ZnSiSb2 in I-42d | HSE06+D3 | computed smallest direct gap 1.40 eV | crystal density 5.32 g/cm^3 | energy above the lowest-energy combination of other phases 59 meV/atom